1. cation–anion codoped Pca2₁ Hf<sub>0.5</sub>Zr<sub>0.5</sub>O<sub>2</sub> (Sc on 6.25% of cation sites, H on 3.12% of anion sites), stress-free, one quasi-random Hf15Zr15Sc2O62H2 cell: r2SCAN+rVV10 density 7.966 g/cm³, effective polar phonon frequency 319 cm-1
2. bare Pt(111), surface Pt atom (bonded to 9 Pt, and to O of the adsorbate; 0.1 Å above the adsorbate-free surface's top heavy atom) beside intact adsorbed HCOOH, coverage 0.94 per nm²: r2SCAN+rVV10 shortest bond length Pt-Pt 2.80 Å, longest bond length Pt-Pt 2.84 Å, bond length Pt-O (to the adsorbate) 2.18 Å
3. CaO (Fm-3m), in shear on (110) along [1-10], other stresses relaxed: r2SCAN (remark: past the first instability in r2SCAN) volume change (at 14% shear strain) 3.1 %, volume change (at 17.5% shear strain) 4.7 %, volume change (at 21% shear strain) 6.5 %, volume change (at 24.5% shear strain) 8.5 %, volume change (at 28% shear strain) 10.7 %, volume change (at 31.5% shear strain) 13.0 %
4. Ti occupying W sites at the coincidence-lattice interface of tetragonal WSi<sub>2</sub>(110) against N-terminated TiN(111), one solute atom per 0.71 nm², matched at 4:9 surface cells, rotated by 0.2°, TiN strained by 1.2% and 0.4%: PBEsol (remark: the same calculation in r2SCAN missed its lab check; an idealized interface, with no sites tried inside the TiN; the fracture surfaces are metastable) Rice-Wang change in the work of separation per solute atom (negative if embrittling) (solute on the TiN fracture surface) -2.51 eV
5. V_O+F near the interface of the HfO<sub>2</sub>/SiO<sub>2</sub>/Si(001) stack, 0.1 Å into the amorphous SiO2 from interface 1, the upper (001) face of Si against SiO2: r2SCAN (remark: one site in one model; a metastable level in HSE06; the same calculation in HSE06 missed its lab check) transition level above valence band of Si (+1/0) 0.63 eV, transition level above valence band of Si (0/-1) 0.57 eV
6. bixbyite In<sub>2</sub>O<sub>3</sub> (Ia-3), substitutional C impurity at the O site, charge +3, spin 1/2, about C1 symmetry, nucleus: In with 5 O at 2.04 to 2.33 Å, 3.8 Å from the atom with the most spin: PBEsol on HSE06 geometries (remark: this charge is never the stable one; the isotropic part lacks core polarization) isotropic ¹¹⁵In hyperfine coupling a 265 MHz, axial ¹¹⁵In hyperfine coupling b (A∥ = a + 2b) 3.78 MHz
7. GaN, substitutional Al impurity at the Ga site adjacent to a Ga vacancy, charge -1, C1 symmetry, local vibrational mode: the 3rd highest of 5, in a phonon gap: r2SCAN (remark: its lab check passed, but had no case like this) harmonic wavenumber 400 cm-1, harmonic wavenumber (¹⁵N in place of ¹⁴N at a nearby N) 397 cm-1
8. single Hf atom on Se-deficient freestanding monolayer GaSe, one Se atom removed from the top surface: RPBE on r2SCAN+rVV10 geometries (remark: not checked against measurements; a trap on the path costs more to leave; from below, a trap on the path costs more to leave; the highest hop lies on one face, not in the crossing; assumes that the spin changes freely; leaving the opening costs more) barrier to pass through the sheet from where it lands (from above) 2.16 eV, barrier to pass through the sheet from where it lands (from below) 0.17 eV
9. Mn diffusion along the Σ19 (331)[1-10] symmetric tilt grain boundary in fcc Cu: PBEsol (remark: the same calculation in r2SCAN missed its lab check) segregation energy from its most stable site in bulk Cu (negative if bound) -0.16 eV
10. gas-phase protolysis Ru(CH3)Cp(CO)2 + HBr → RuCpBr(CO)2 + CH4: ωB97X-D3(BJ) Ru-Br distance (new bond in the first product) 2.50 Å, Ru-Br Mayer bond order (new bond in the first product) 0.89, Hirshfeld charge on the Ru in the first product 0.31 e, H-C distance (new bond in the second product) 1.10 Å, H-C Mayer bond order (new bond in the second product) 1.00
11. Si0.5Ge0.5(100)-(2×1), with one H on each dimer atom, then modified (added O: 1.6 per nm²), recoil ejection of SiO2 from the surface, kick along the outward normal to the group SiO2 as a whole with ligands that it shared with its neighbours, which has 1 Si-Si, 1 Si-Ge and 2 O-Si bonds to the surface and whose Si lies 2.70 Å below the highest atom, 1.22 nm² cell at 0 K, one trajectory after a recoil of 13.35 eV, the departing fragment being the kicked atoms with any ligands that hung on them, less any that have broken away: r2SCAN molecular dynamics magnetic moment within the departing fragment's atomic spheres (at 102.41 fs) 0.00 μB, magnetic moment within the departing fragment's atomic spheres (at 127.91 fs) 0.00 μB, magnetic moment within the departing fragment's atomic spheres (at 160.91 fs) 0.17 μB, magnetic moment within the departing fragment's atomic spheres (at 220.91 fs) 0.00 μB, magnetic moment within the departing fragment's atomic spheres (at 222.41 fs) 0.00 μB, magnetic moment within the departing fragment's atomic spheres (at 223.91 fs) 0.00 μB
12. Ru (P63/mmc), randomly placed Hf atoms on Ru sites, 3.1 per 100 lattice sites: PBEsol density of states at the Fermi level 0.80 states/(eV atom)
13. GeS<sub>2</sub> in the amorphous state, reaction S-S + NH3 → S-NH2 + H-S of one molecule with one S-S bond, mean over 3 typical bonds: PBE0-D3(BJ) on r2SCAN+rVV10 geometries (remark: the same calculation in r2SCAN+rVV10 missed its lab check on reaction energies; a learned potential made the glass; many such bonds gave no path; at some sites it includes a lasting rearrangement of the glass) reaction energy (from the free gas and the empty glass, negative if favourable) 0.34 eV
14. hafnon (HfSiO<sub>4</sub>), substitutional Ag impurity at the Si site, in the growth that favours it most, with chemical potentials relative to the elements of 0 eV for Ag and -7.1 eV for Si: r2SCAN with HSE06 band edges (remark: not converged with the cell's size; not checked against measurements) formation energy with Fermi level at valence band top (charge +1) 4.68 eV, formation energy with Fermi level at valence band top (charge 0) 5.89 eV, formation energy with Fermi level at valence band top (charge -1) 7.80 eV, formation energy with Fermi level at valence band top (charge -2) 11.03 eV, formation energy with Fermi level at valence band top (charge -3) 15.39 eV, formation energy with Fermi level in mid gap 3.79 eV
15. interstitial carbon close to the interface of Al<sub>2</sub>O<sub>3</sub> with the (0001) face of 4H-SiC, 0.6 Å into the amorphous Al2O3 from interface 2, the C face, (000-1), of 4H-SiC against Al2O3, bonded to 1 C + 1 O at charge +2, bonded to 1 Al + 1 C + 1 O at charge -4, Fermi level at the VBM of 4H-SiC, against graphite: HISS (remark: one site in one model; not checked against measurements) formation energy (charge +2) 0.17 eV, formation energy (charge +1) 1.12 eV
16. Si(100)-(2×1), with one F on each dimer atom, Ta atom (bonded to 5 N, and to F of the surface) of intact adsorbed Ta(NMe2)5, coverage 0.85 per nm²: r2SCAN ΔSCF on r2SCAN+rVV10 geometries (remark: not checked against measurements; at best metastable, as a reacted form is lower; less sure for a transition metal in a compound) core-level Ta 4f7/2 binding-energy shift (relative to Ta bonded to 5 N in gaseous Ta(NMe2)5) 1.45 eV, initial-state part of the Ta 4f7/2 shift (relative to Ta bonded to 5 N in gaseous Ta(NMe2)5) 2.49 eV, final-state (screening) part of the Ta 4f7/2 shift (relative to Ta bonded to 5 N in gaseous Ta(NMe2)5) -1.04 eV
17. amorphous In-Zn oxide (In:Zn = 1:5), O atom (bonded to 2 In and 2 Zn; 3.12 Å from the defect) at an O vacancy holding one H (charge -1; as H on metal; the missing O was bonded to 1 In and 3 Zn; nearest metals Zn at 1.8 Å, Zn at 2.0 Å, Zn at 2.2 Å, In at 2.7 Å and Zn at 3.0 Å): LAK on r2SCAN geometries (remark: such values missed their lab check; a learned potential made the glass; it may ionize in a larger cell; metals trap two of the electrons, and in HSE06 such forms are almost never as stable as charge +1; includes a lasting rearrangement of the glass) quadrupole coupling C_Q of ¹⁷O 2.30 MHz
18. indium zinc oxide (amorphous, 1 In per 2 Zn), O atom (bonded to 4 Zn; 3.99 Å from the defect) at an O vacancy holding one H (charge +1; as H on metal; the missing O was bonded to 3 Zn; nearest metals Zn at 1.7 Å, Zn at 1.8 Å, Zn at 2.7 Å, Zn at 2.9 Å and Zn at 3.2 Å): r2SCAN (remark: such values missed their lab check; a learned potential made the glass) quadrupole coupling C_Q of ¹⁷O 1.84 MHz, field-gradient asymmetry η 0.52
19. Ta<sub>2</sub>C (P-3m1), Fe<sub>i</sub> diffusion: optB86b-vdW on r2SCAN geometries (remark: not checked against measurements) migration barrier (within the (001) plane) 2.51 eV, upper bound on the migration barrier (in all three dimensions) 3.60 eV, solution energy at the highest saddle (against bulk Fe) 6.58 eV
20. the 180° domain wall on (21-30) in wurtzite CuBr, an IDB* with a kink every 2½ cells, whose step moves those kinks: LDA on r2SCAN+rVV10 geometries (remark: not checked against measurements; the cell's two walls may interact; the functionals may have ended in unlike forms of the wall) wall energy 16.2 mJ/m²
21. (101)-oriented alpha-cristobalite SiO<sub>2</sub> with 4.9 Q3 Si-OH surface sites per nm², band of the O-H stretch of OH bonded to Hf (the 2nd highest in wavenumber of 3 such; one mode per cell) at the reacting site before the step Hf-O-H* + ZnEt2 → Hf-O-ZnEt* + C2H6 (earlier: HfCl4 binds at O-H and loses Cl as HCl, then H2O replaces the grafted group's Cl with OH, releasing HCl (three times)), 1.6 nm² cell: rev-vdW-DF2 (remark: such values missed their lab check in r2SCAN+rVV10) harmonic wavenumber 3728 cm-1
22. a shorted capacitor of polar (Pca21) Hf0.5Zr0.5O2 (111) between Pt(111) electrodes, 6 cation planes thick, ordered alloy, fcc Pt strained to fit the film, abrupt single-domain model, polarization counted from cubic fluorite, with 1/2 O removed and 1/2 N added for each outermost cation at its top interface, polarized away from the top interface: PBEsol on r2SCAN+rVV10 geometries (remark: not checked against measurements; an energy is sensitive to the k-mesh; an electrode reconstructed in the reference capacitor; includes any change in the interface's reconstruction) energy change from the stoichiometric interface (relative to O2 and N2 at 0 K, uncorrected) 2.88 eV per O replaced
23. otherwise clean (110)-oriented InAs surface, reaction CH3* + H* → CH4(g) (recombinative desorption) at two bonded surface atoms (In-CH3 and As-H), 1.57 nm² cell: transition-state theory on r2SCAN+rVV10 (remark: this method missed its lab check on barriers) log10 of the rate constant of crossing the barrier in s⁻¹ (400 °C) 2.0, log10 of the rate constant of crossing the barrier in s⁻¹ (550 °C) 4.0, log10 of the rate constant of crossing the barrier in s⁻¹ (700 °C) 5.4
24. CF<sub>2</sub> on bare germanium(111), (2×2) with adatoms and rest atoms, coverage 0.60 per nm², reacted: its C on 2 Ge, inserted into a surface bond, and in the surface 1 Ge-Ge bond opened: ωB97M-V//r2SCAN+rVV10 (remark: the same calculation in r2SCAN+rVV10 missed its lab check; other products may be lower) reactive adsorption energy from the gas (negative if exothermic) -2.25 eV
25. P42/nmc tetragonal ZrO<sub>2</sub>, Sc on 12.5% of cation sites, compensating O vacancies on 3.12% of O sites, clamped to the polar phase's (111) plane at 0% biaxial strain, in its own lowest orientation, one quasi-random Zr28Sc4O62 cell: PBEsol (remark: the same calculation in r2SCAN+rVV10 missed its lab check) mean static permittivity (at fixed strain) 43.9, static permittivity normal to the film (at fixed strain, with its fourfold axis at about 55° to the film's normal) 39.2, lowest principal static permittivity (at fixed strain) 22.5, middle principal static permittivity (at fixed strain) 50.8, highest principal static permittivity (at fixed strain) 58.5
26. bilayer of α-In2Se3-type Ga2Te3 (fourfold side down) in AbBcA CaAbC stacking, sites lettered from the bottom, anions in capitals: rev-vdW-DF2 (remark: not checked against measurements; rough, as the gap is nearly or fully closed; a layer's own planes slip at some shifts, so it may keep its form only by symmetry) electrostatic potential step (vacuum above minus below) -803.0 mV, interlayer shear mode of rigid layers 11.2 cm-1, interlayer breathing mode of rigid layers 20.1 cm-1
27. rhombohedral LaAlO<sub>3</sub>, substitutional Mn impurity at the Al site, net spin 4 μB at charge 0 and 5 μB at charge -1: HISS (remark: from an extrapolated curve; such barriers missed their lab check, and real ones can be far lower) classical capture barrier from the configuration-coordinate curves (hole capture at charge -1) 1.11 eV
28. Nb_4 cluster on the clean Ta-terminated θ-TaN(0001) surface, lowest form found, unreacted with the surface: RPBE (remark: the same calculation in r2SCAN+rVV10 missed its lab check) binding energy per atom against isolated adatoms (positive if bound) 0.51 eV, energy to detach one atom as an isolated adatom 0.73 eV, energy per atom relative to the bulk metal 0.28 eV, binding energy per atom against free atoms (positive if bound) 6.11 eV, energy to split into adsorbed clusters of 2 and 2 atoms 0.31 eV
29. CaMgSi<sub>2</sub>O<sub>6</sub> in the amorphous state, one N2 molecule, at one cell's lowest site, centred 1.94 Å from the nearest atom of the undisturbed glass, closest contact N to Mg 2.33 Å, at rest: r2SCAN+rVV10 (remark: a learned potential made the glass; bonds of the glass change) Bader charge of the molecule -0.10 e, bond length in the molecule 1.112 Å, largest displacement of an atom of the glass 0.83 Å, strain energy of the glass 0.44 eV
30. reaction cyclo[CCCHCHCHCH]* → CCHCHCHCHC* on Mo/Si-terminated tetragonal MoSi2(110): rev-vdW-DF2 (remark: not checked against measurements) reaction energy (each species adsorbed separately) -0.11 eV
31. SiMe4 adsorbed on amorphous HfO2 with 6.7 F per nm², coverage 0.84 per nm², intact: ωB97M-V//r2SCAN+rVV10 (remark: not checked against measurements; one small patch, and a learned potential made the glass; the surface is metastable, as it has a lower form) adsorption energy (negative if bound) -0.72 eV
32. thermal-mode ALD Ir on Ir(111) (precursor: IrCl3, co-reactant: H2O), doses: 10 Pa for 2 s then 100 Pa for 10 s, with 5 s purges: a mean-field microkinetic model on RPBE//rev-vdW-DF2 (worse than guessing on published processes) (remark: this model missed its lab check; unlimited, CVD-like growth from an endless supply of gas, with solid IrO2 favoured) net Ir growth per cycle (300 °C) 13 atoms/nm²